Compound; Space group; Functional; Result; measured
MoNb4Ta3; P4/mmm; r2SCAN; "CIE L* 78; CIE a* 1; CIE 1976 b* coordinate -1; chroma in the CIE L*a*b* colour space 1"; -
In3Mg4Rh2; C2/m; r2SCAN; "average Bader volume of Mg 6.8 Å3; average Bader volume of Rh 30.6 Å3; average Bader volume of In 29.3 Å3"; -
Mg3Pd2PtZn3; P-62m; r2SCAN; "Mg-site Vzz -1.47 ×10²¹ V/m²; asymmetry parameter of the electric field gradient at Mg 0.56; magnitude of CQ(Mg) 7.07 MHz; frequency of the uppermost Mg NQR line 2.01 MHz; Pd-site Vzz -5.05 ×10²¹ V/m²; asymmetry parameter of the electric field gradient at Pd 0.00"; -
L21 AlNi2Zr; -; r2SCAN; volume per atom 14.1 A^3/atom; -
H4Li2O6Te; C2/c; r2SCAN+rVV10; electron effective mass 0.56 mₑ; -
FeTe2W; P3m1; r2SCAN+rVV10; "Fe-site Vzz 2.79 ×10²¹ V/m²; asymmetry parameter of the electric field gradient at Fe 0.08; W-site Vzz 8.70 ×10²¹ V/m²; asymmetry parameter of the electric field gradient at W 0.01"; -
Na2Mg(H2P2O7)2·4H2O; P21/m; r2SCAN+rVV10; calculated minimum direct energy gap 5.94 eV; -
BLiO4Si; I-4; r2SCAN shifted to the HSE06 gap; "threshold energy for direct absorption of 1 per micrometer 9.12 eV; calculated absorption onset relative to the band gap 0.53 eV; threshold energy for direct absorption of 10 per micrometer 9.78 eV; α_direct at λ = 589 nm 0.00 per μm; ideal solar cell efficiency for a 0.5 μm thick absorber with direct absorption only 0.0 %"; -
Ca2Pt2Sc; C2/c; r2SCAN; "ε″ (interband, 0.5 eV) 56; ε″ (interband, 0.75 eV) 39; ε″ (interband, 1 eV) 34; ε″ (interband, 1.25 eV) 26; ε″ (interband, 1.5 eV) 20; ε″ (interband, 2 eV) 12"; -
Al3IrRh2; P4/mmm; r2SCAN; "CIE L* 72; CIE a* 2; CIE 1976 b* coordinate 4; chroma in the CIE L*a*b* colour space 4"; -
AmNi4O8; C2/m; r2SCAN+U; "nearest-neighbour bond length d(Ni–O) 1.87 angstrom; nearest-neighbour bond length d(Am–O) 2.23 angstrom"; -
baddeleyite-type lutetium oxide fluoride; -; r2SCAN; ΔE(VB1–VB2) 0.00 eV; -
Ac2Ca3O14Sb3; C2/m; r2SCAN; net spin magnetic moment including spin–orbit interaction 0.94 μB per formula unit; -
zirconium(IV) oxide; Pnma; r2SCAN shifted to the HSE06 gap; "static refractive index n(0) 2.10; ε_inf 4.42; RI at 589 nm 2.14; static electronic birefringence 0.071; refractive-index anisotropy at 589 nm 0.077; Abbe's number 42"; "ZrO2 (baddeleyite, P21/c): size of the birefringence = 0.07 (greatest minus least index); ZrO2 (phase not stated): refractive index = 2.13, electronic permittivity = 4.8 (from refractive index squared)"
As2Te; P-3m1; r2SCAN+rVV10; worst-axis ρ0λ 235 ×10⁻¹⁶ Ω m²; -
K3Co2Br8; R-3m; r2SCAN+U+rVV10; "Co-site Vzz 0.31 ×10²¹ V/m²; asymmetry parameter of the electric field gradient at Co 0.00; magnitude of CQ(Co) 3.19 MHz; frequency of the uppermost Co NQR line 0.683 MHz"; -